Calculated properties

Q: What does r2SCAN give for the vacancy-Zn pair (V_Al–Zn_Al) in wurtzite aluminum nitride [P63mc, hexagonal] (total magnetization (μB): 3 for q = +1, 2 for q = 0) (remark: the same atoms are lower as another defect; the spin is unsure; may be a broken-symmetry spin state; such values missed their lab check)?
A: The effective phonon energy ħΩ in charge state +1, along the +1/0 configuration coordinate is 41 meV, the E(q = 0, Req of q = +1) − E(q = 0, Req of q = 0) is 0.49 eV, the Huang–Rhys factor S for relaxation in charge state 0 from the geometry of charge state +1 is 7.7, the effective phonon energy ħΩ in charge state 0, along the +1/0 configuration coordinate is 48 meV and the PL FWHM (0 K, electron capture, initial charge +1) is 0.45 eV.

Task: estimate the RPBE + harmonic transition-state theory on rescaled rev-vdW-DF2 geometries and vibrations result for inward diffusion of N at the Ru(10-10) surface (the most weakly bound atom of an adsorbed layer of 10.1 N atoms/nm² (7 per cell), with the others left on the surface, from its most stable site on the surface to that up to 2.15 Å deep) (remark: not checked against measurements; metastable, as a structure with two adatoms bonded lies lower; the saddle leads to a state with another adatom moved).
Answer: log₁₀(k/s⁻¹) at 200 °C 3.9, log₁₀(k/s⁻¹) at 300 °C 5.5 and log₁₀(k/s⁻¹) at 400 °C 6.6

Task: estimate the HSE06 result for an O vacancy near the interface of amorphous ZrO2 on amorphous SiO2 (5.6 Å into the amorphous SiO2 from interface 2, at a site bonded to 2 Si) (remark: one site in one model; a metastable level; includes a wider rearrangement of the stack; this method missed its lab check; includes rebonding).
Answer: ΔQ between the relaxed geometries of charge states +1 and 0 18.0 amu^½ Å

Task: estimate the r2SCAN+rVV10//rev-vdW-DF2 result for the reaction Al(C2H5)(dmap)* → Al(C2H5)* + dmap* on Al-terminated Ni2Al3(10-11) (dmap: 1-dimethylamino-2-propoxide) (remark: this method puts whole depositions too far uphill).
Answer: surface reaction energy ΔE, each adsorbate in its own cell -0.19 eV

Task: estimate the LAK ΔSCF on r2SCAN geometries result for an In atom (with a share of the trapped electrons; neighbours O at 2.10, 2.16, 2.16 and 2.58 Å; nearest metal In at 2.75 Å; 3.05 Å from the defect) at interstitial H (charge -1; as a hydroxyl; nearest metals In at 2.6 Å, In at 2.7 Å, In at 2.7 Å, In at 2.9 Å and In at 2.9 Å) in amorphous In2O3 (remark: not checked against measurements; a learned potential made the glass; metals trap two of the electrons, and in HSE06 such forms are almost never as stable as charge +1; includes a lasting rearrangement of the glass; without the cell's charged background, about 0.2 eV higher per unit of positive charge).
Answer: In 3d BE shift vs. mean In BE of the defect-free film -0.37 eV

Q: What does PBEsol give for randomly placed Ni atoms on Cu sites in Cu [Fm-3m] (25.0 per 100 lattice sites)?
A: The crystal density is 9.41 g/cm3 and the relative volume difference from the pristine crystal with the same number of sites (uncertain by 0.5 percentage points or more) is -2.3 %.

Q: What does DD-PBE0 on HSE06 geometries give for the Sr-Si pair (Sr_Hf–Si_Hf) in monoclinic hafnium oxide (charge -1, spin 1/2, about C1 symmetry, nucleus: Hf with 7 O at 1.99 to 2.27 Å, 2.16 Å from the atom with the most spin) (remark: this charge is never the stable one)?
A: The atomic spin population (Voronoi partitioning) is -0.013 electrons.

Q: What does LAK ΔSCF on r2SCAN geometries give for a Ga atom (with a share of the trapped electrons; neighbours O at 1.90, 1.91 and 1.94 Å; nearest metal Zn at 2.44 Å; 2.34 Å from the defect) at interstitial H (charge -1; as a hydroxyl; nearest metals Ga at 2.3 Å, Ga at 2.5 Å, Ga at 2.5 Å, Zn at 3.0 Å and Zn at 3.5 Å) in amorphous oxide of Ga and Zn in the atomic ratio 1:2 (remark: not checked against measurements; a learned potential made the glass; metals trap two of the electrons, and in HSE06 such forms are almost never as stable as charge +1; without the cell's charged background, about 0.2 eV higher per unit of positive charge)?
A: The Ga 2p BE shift vs. mean Ga BE of the defect-free film is -0.82 eV.

Task: estimate the PBEsol on r2SCAN geometries result for In impurity in titanium disilicide (TiSi2) [Cmcm, orthorhombic] (chemical potentials bounded by the elemental phases or spontaneous vacancy formation, competing compounds not considered) (remark: the same calculation in r2SCAN missed its lab check).
Answer: equilibrium activation energy Q for diffusion via Si vacancies in the Ti-rich limit, measured from its lowest-energy site 0.65 eV and equilibrium activation energy Q for diffusion via Si vacancies in the Si-rich limit, measured from its lowest-energy site 1.66 eV

Task: estimate the rev-vdW-DF2//r2SCAN+rVV10 result for the reaction O-Mn(C5H5)* + N2H4 → O-Mn(NHNH2)* + CpH (co-reactant's ligand exchange; following O-H* + MnCp2 → O-Mn(C5H5)* + CpH; the grafted Mn is bonded to one O and one OH of the surface) on hydroxylated α-cristobalite SiO2(101) with 4.9 single silanols per nm² (periodic surface cell, 1.63 nm²) (remark: not checked against measurements; other bonds change too; the reference surface isn't in its lowest form).
Answer: reaction energy from separated reactants to separated products 0.29 eV, reaction energy to the adsorbed product state, referenced to the separated reactants, before desorption -0.58 eV and product desorption energy 0.87 eV

Task: estimate the rev-vdW-DF2 result for the band of the O-H stretch of weakly hydrogen-bonded OH bonded to two Al (the higher in wavenumber of 2 such; 2 modes per cell) at the reacting site after the step Ru(chd)(CO)3 → Ru(chd)(CO)2* + CO (chd = 1,3-cyclohexadiene) on hydroxylated α-Al2O3(0001) with a bridging OH density of 15.3 nm⁻² (supercell cross-section 1.4 nm²) (remark: not checked against measurements; the product may have lower forms).
Answer: IIR per cell (E ⊥ surface) 54 km/mol

Q: What does r2SCAN give for interstitial chlorine atom at a pure-edge Lomer dislocation in germanium (Ge) [Fd-3m, cubic] (Burgers vector 1/2⟨110⟩, line along ⟨110⟩, glide plane (001), core structure: 5/7 ring, one defect per 16.1 Å of line) (remark: the crystal between the cell's cores is strongly sheared)?
A: The nearest-neighbor distance of Cl in bulk, q = +1 is 2.27 Å and the Löwdin atomic charge on Cl in the bulk (q = +1) is -0.06 e.

Task: estimate the harmonic transition-state theory on RPBE//rev-vdW-DF2 result for the CH2CCH* → CH2CC* + H* step on the (101) face of Al/Cu-terminated θ-CuAl2.
Answer: log10 of the forward rate constant in s⁻¹ at 200 °C -2.7, log10 of the forward rate constant in s⁻¹ at 300 °C 0.1, log10 of the forward rate constant in s⁻¹ at 400 °C 2.2 and lg(k_rev/s⁻¹) at 300 °C, site-normalised, unit coverages 4.2

Q: What does r2SCAN+rVV10 give for phenol adsorbed on bare Si(100), with buckled dimers (p(2×2)) (molecular adsorption, coverage 0.85 nm⁻²)?
A: The shift in the local vacuum level above the surface upon adsorption is -0.83 eV.

Task: estimate the r2SCAN+rVV10 result for the etch step *InCl + Cl2(g) → *InCl-Cl + Cl (on 1 As), where Cl is shared with In (Cl2 splitting its Cl-Cl bond; once the site has reacted with 1 Cl2) on unpassivated InAs(110) surface (1.57 nm^2 surface supercell) (remark: not checked against measurements; other bonds change too).
Answer: E_product − E_reactants for the same dissociation (reactants separated, product the lowest in energy found and possibly bonded otherwise than written) -2.71 eV

Task: estimate the LAK with a full core hole on r2SCAN geometries result for an O atom (neighbours Ga at 1.85 Å (which has 4 O), Zn at 2.10 Å (4 O), In at 2.22 Å (5 O), In at 2.25 Å (5 O)) in amorphous InGaZnO4 of low density (5.24 g/cm³) (defect-free, quenched sample 7, 1 eV broadening, energy scale calibrated to ZnO's measured peak) (remark: not checked against measurements; a learned potential made the glass).
Answer: O K-edge absorption cross section at the 1st of 4 peaks 1.48 Mb, absolute height of the 2nd of 4 peaks in the oxygen K-edge absorption spectrum 0.64 Mb, oxygen K-edge X-ray absorption cross section at peak 3 of 4 0.63 Mb and σ_abs at the 4th of 4 O K-edge maxima 0.59 Mb

Task: estimate the harmonic transition-state theory on RPBE//rev-vdW-DF2 result for H atom transfer from adsorbed HCHO to the Si-terminated Mo5Si3(110) surface, leaving HCO*.
Answer: log10 of the forward rate constant in s⁻¹ at 200 °C 6.8, log10 of the forward rate constant in s⁻¹ at 300 °C 8.0, log10 of the forward rate constant in s⁻¹ at 400 °C 8.8, lg(k_rev/s⁻¹) at 300 °C, site-normalised, unit coverages 8.5 and log10 γ at 300 °C, γ = reaction probability per gas-surface collision -1.3

Q: What does DD-RSH-CAM give for a K-on-Al substitution (K_Al) in ordered In0.125Al0.875N [Cm, monoclinic] (chemically ordered alloy, 2a site, 4 N neighbors, mean bond length 1.91 Å) (remark: a lower state may be missing; a further charge may be stable)?
A: The highest thermodynamically stable charge state is 1 e and the lower end of the stable charge-state range is -2 e.

Q: What does PBE0-D3(BJ) on r2SCAN+rVV10 geometries give for the reaction Si-H + NH3 → Si-NH2 + H2 of one molecule with one Si-H bond in amorphous Si:H at 10 at.% H concentration (cell composition H12Si108) (for a typical Si–H bond of 1.5 Å, d(Si–H) = 1.50 Å and d(Si–Si) = 2.35, 2.36, 2.36 Å at the attacked Si, departing H coordinated to 1 Si) (remark: barely checked against measurements; a learned potential made the glass; some cells of the glass have a lower form; probably about 0.2 eV too low, to judge by coupled cluster on molecules; the highest of 2 saddles)?
A: The saddle-point energy (isolated molecule + pristine glass taken as zero) is 1.38 eV.

Task: estimate the ωB97M-V/SMD//B3LYP-D4 result for the aqueous cleavage of the Si-O bond of Si(OH)3-OH by OH⁻ (4 further explicit waters, etchant at 1 mol/L, associative path) (remark: this method missed its lab check).
Answer: gas-phase electronic term ΔE‡_gas of the Gibbs energy of activation at 25 °C 70.7 kJ/mol, continuum solvation correction ΔΔG_solv to the free-energy barrier at 25 °C -16.4 kJ/mol, zero-point energy contribution to the Gibbs free energy of activation at 25 °C -5.3 kJ/mol, thermal enthalpy term in the activation free energy at 25 °C -0.8 kJ/mol and entropic contribution (−TΔS‡) to the Gibbs free energy of activation at 25 °C 1.2 kJ/mol

Q: What does PBEsol on HSE06 geometries give for the P-P pair (P_Si–P_Si) in zircon-type hafnium silicate (charge +1, spin 1/2, about C1 symmetry, nucleus: O with 1 P at 1.68 Å and 2 Hf at 2.11 to 2.19 Å, 1.68 Å from the atom with the most spin) (remark: this charge is never the stable one)?
A: The ¹⁷O A_iso is -140 MHz, the A_dip(¹⁷O) (A∥ = A_iso + 2A_dip) is -24.7 MHz, the e²qQ/h for ¹⁷O is -4.01 MHz and the atomic spin population (Voronoi partitioning) is 0.164 electrons.

Task: estimate the LAK on r2SCAN geometries result for an In atom (neighbours O at 2.08, 2.13, 2.19 and 2.20 Å; nearest metal Ga at 3.05 Å; 1.87 Å from the defect) with the most spin in its sphere at an O vacancy holding one H (charge 0; as H on metal; the missing O was bonded to 2 In and 1 Zn; nearest metals In at 1.9 Å, Zn at 2.0 Å, In at 2.5 Å, Ga at 3.3 Å and In at 3.5 Å) in amorphous indium gallium zinc oxide with an atomic ratio of In:Ga:Zn = 3:1:1 (remark: not checked against measurements; a learned potential made the glass; it may ionize in a larger cell; the isotropic part lacks core polarization; this form is never the stable one in HSE06).
Answer: isotropic hyperfine interaction with the indium-115 nucleus 3758 MHz, smallest-magnitude principal value of the ¹¹⁵In hyperfine tensor 3653 MHz, ¹¹⁵In hyperfine interaction along the principal axis of second-strongest coupling 3655 MHz and ¹¹⁵In hyperfine coupling tensor principal component (largest in magnitude) 3967 MHz

Q: What does PBE0-D3(BJ) on r2SCAN+rVV10 geometries give for the reaction Si-OH + H2S → Si-SH + H2O of one molecule with one Si-OH bond in non-crystalline SiO2 with 1 mol of OH per 6 mol of Si (simulation cell Si36O75H6) (avg. over 3 typical bond sites) (remark: barely checked against measurements; the glass is a bond-switching model; probably about 0.2 eV too low, to judge by coupled cluster on molecules; at some sites a higher saddle may lie on the way)?
A: The saddle-point energy (isolated molecule + pristine glass taken as zero) is 1.50 eV and the ΔE‡ relative to the molecule's lowest minimum beside the bond is 1.92 eV.

Q: What does ωB97M-V//ωB97X-D3(BJ) give for the entrance-channel complex for gas-phase formation of Ir(SiHF2)(CO)4 from IrH(CO)4 and SiF2 by insertion (spin multiplicity 1) (remark: not checked against measurements)?
A: The enthalpy relative to the separated reactants at 298 K is -12.0 kJ/mol.

Task: estimate the harmonic transition-state theory on RPBE//rev-vdW-DF2 result for the reaction MoO2(acac)2* → MoO2(CH3C(O)CC(CH3)O)(acac)* + H* on Mo(110) precovered with 14.3 Zn per nm² (1.75 nm² cell, acac: acetylacetonate) (remark: may be too fast, as any rise to the separated fragments isn't counted; the reactant is unbound in this method, so this means little).
Answer: log10 of the forward rate constant in s⁻¹ at 200 °C -9.6, log10 of the forward rate constant in s⁻¹ at 300 °C -5.7 and log10 of the forward rate constant in s⁻¹ at 400 °C -2.9

Q: What does r2SCAN give for C on Si's site near the interface of SiO2 on 4H-SiC(1-100) (0.3 Å into the 4H-SiC from interface 2, at a site bonded to 3 C + 1 O, Fermi level at the VBM of 4H-SiC, against graphite and Si) (remark: one site in one model; not checked against measurements)?
A: The formation energy of the defect with charge q = +1 is 5.35 eV, the formation energy of the defect with charge q = 0 is 5.28 eV, the formation energy of the defect with charge q = -1 is 8.24 eV and the formation energy of the defect with charge q = -2 is 11.37 eV.

Q: What does LAK on r2SCAN geometries give for an O atom (neighbours Ga at 1.84 Å (which has 3 O), Ga at 1.85 Å (4 O), In at 2.21 Å (6 O); 2.74 Å from the defect) at an O vacancy (charge +1; the missing O was bonded to 1 In and 2 Ga; nearest metals Ga at 1.6 Å, In at 1.8 Å, Ga at 2.6 Å, Ga at 3.3 Å and In at 3.4 Å) in amorphous oxide of In and Ga in the atomic ratio 1:2 (remark: not checked against measurements; a learned potential made the glass; this form is never the stable one in HSE06)?
A: The ¹⁷O a_iso is -37.9 MHz, the ¹⁷O hyperfine tensor eigenvalue closest to zero is -26.3 MHz, the ¹⁷O HFC tensor principal value of intermediate magnitude is -26.4 MHz and the ¹⁷O hyperfine tensor eigenvalue of greatest magnitude is -61.0 MHz.

Q: What does rev-vdW-DF2 give for an ordered monolayer of the alkyne C10H18 (R-C≡CH → RCC* + ½ H2, R = octyl) on pristine Al(111) (molecular coverage 4.15 nm⁻², 2 per periodic cell) (remark: this kind of calculation missed its lab check; such tilts were far too large)?
A: The average tail tilt angle from the surface normal is 47 degrees.

Task: estimate the r2SCAN on r2SCAN+rVV10 geometries result for a C atom (bonded to H, 2 C and Ru; one of 5 alike) of intact adsorbed Ru(EtCp)2 on clean p(2×2)-reconstructed Si0.5Ge0.5(100) surface with asymmetric dimers (coverage 0.82 × 10¹⁴ cm⁻²) (remark: one random arrangement of the alloy; partly dissociated, with a bond stretched by over 18%).
Answer: ground-state Bader charge of C -0.15 e, final-state partial charge on C from Bader analysis, including the charge of the core hole -1.22 e, extra electrons in the adsorbate's Bader volumes with the core hole relative to the ground state (overestimate of charge transfer) 0.49 and difference between the highest and lowest initial-state C 1s shifts of like atoms 0.45 eV

Q: What does r2SCAN+rVV10 give for the band of the W-O stretch of O bonded to Mo and three W (mixed with the antisymmetric W-O stretch of O bonded to Mo and three W; antisymmetric Mo-O stretch of O bonded to Mo and three W; the 3rd highest in wavenumber of 3 such; one mode per cell) at the reacting site after the step MoO2Cl* → MoO2* + Cl* (earlier: MoO2Cl2 dissociates at its bond to Cl) on bare W(110) surface (supercell cross-section 1.1 nm²) (remark: such values missed their lab check in r2SCAN+rVV10; other bonds also changed, which the equation doesn't show; the product may have lower forms)?
A: The harmonic normal-mode frequency is 319 cm-1.

Q: What does HSE06 give for the vacancy-W pair (V_Zr–W_Hf) in ordered Hf0.5Zr0.5O2 [Pc, monoclinic] (polar orthorhombic phase, Hf and Zr in alternate (001) planes, charge -1, spin 1/2, about C1 symmetry, nucleus: Hf with 7 O at 2.01 to 2.29 Å, 4.18 Å from the atom with the most spin) (remark: this charge is never the stable one; the isotropic part lacks core polarization)?
A: The ¹⁷⁷Hf principal hyperfine coupling constant (smallest in magnitude) is 14.7 MHz, the ¹⁷⁷Hf A-tensor eigenvalue of intermediate magnitude is 14.8 MHz and the ¹⁷⁷Hf principal hyperfine coupling constant (largest in magnitude) is 23.2 MHz.

Task: estimate the r2SCAN ΔSCF on r2SCAN+rVV10 geometries result for a surface In atom (bonded to 3 P, and to Cl of the adsorbate; 0.3 Å below the adsorbate-free surface's top heavy atom) beside the adsorbed product of the step TiCl4 → TiCl3* + Cl* on bare, unpassivated (110) InP (coverage 0.68 × 10¹⁴ cm⁻²) (remark: its lab check passed, but had no case like this; its calibration, in a metal, may not carry over; the product may have lower forms).
Answer: BE(In 3d5/2) relative to E_vac of the surface prior to adsorption (single-line experimental calibration) 449.29 eV